First-principles data

| Compound | Symmetry | Case | Method | Remark | Result |
|---|---|---|---|---|---|
| BaMgIn2Ga2 intermetallic | P-3m1 | - | HSE | doubtful: it includes the strain energy of another functional's geometry | ΔEf -0.3 eV/atom |
| Cu3AgAl4O8 (copper silver aluminum oxide) | R-3m | - | GGA-PBEsol | - | conduction-band effective mass 0.64 m₀ |
| Sn2GeSi | P63mc | - | BLYP | - | density of states N(E) averaged over approximately EF ± 0.4 eV 0.214 states/eV per atom |
| Ru2Al3 | I4/mmm | (101) surface, 12.0 Å film | mTASK | - | work function 3.2 eV |
| HgGaAlS3Se | P1 | neutral H_i center, calculated in a cell of 35 atoms | TASK | - | calculated largest eigenvalue gap in the neighborhood of the Fermi level 2.590 eV; calculated energy gap between occupied and unoccupied states 0.000 eV |
| ThTlTe2Br | P21/m | - | HSE | - | calculated E_gap 2.0 eV |
| Ta17VN9 | Cm | - | optB88-vdW | - | density of states N(E) averaged over approximately EF ± 0.4 eV 0.405 states/eV per atom |
| bismuth cobaltite(001) | Pnma | 10.6 Å slab | LDA | doubtful: it includes the strain energy of another functional's geometry | surface energy σ 1.1 J m⁻² |
| Sn3Si5 (tin silicide) | Pm | neutral O_i center, calculated in a cell of 32 atoms | HISS | - | calculated largest eigenvalue gap in the neighborhood of the Fermi level 1.068 eV; calculated energy gap between occupied and unoccupied states 1.068 eV |
| Ti3MnO8 (titanium manganese oxide) | Cm | - | HSE | doubtful | conduction-band effective mass 0.77 m₀ |
| Zr3TiN4 (zirconium titanium nitride) | I4/mmm | neutral V_N center (next to 1 Ti and 5 Zr), 32-atom supercell, elemental reference states | r2SCAN+rVV10 | - | energy of formation 3.7 eV |
| Na2Tl6TeBr7 | Cm | middle dopant pair | GGA-PBEsol | - | shortest Te–Te distance 5.367 angstrom |
| Mg15BeC32 | Immm | - | HSE | - | unit cell dimension a 9.903 angstrom; cell parameter along the b axis 10.95 angstrom; length of lattice vector c 11.12 angstrom |
| WPd5Cu4 intermetallic | P4/mmm | (110)-oriented surface, 5.9 Å slab | SG4 | - | work function 4.8 eV |
| Hf2TaSe3Te3 | P3m1 | neutral V_Se center (site 2 of 3), calculated in a cell of 36 atoms | HSEsol | - | density of states N(E) averaged over approximately EF ± 0.4 eV 0.356 states/eV per atom |
| Ca2Ti3O8 (calcium titanium oxide) | C2/m | In_Ca center, 1/8 substitution | HSE | - | calculated largest eigenvalue gap in the neighborhood of the Fermi level 4.322 eV; calculated energy gap between occupied and unoccupied states 0.000 eV |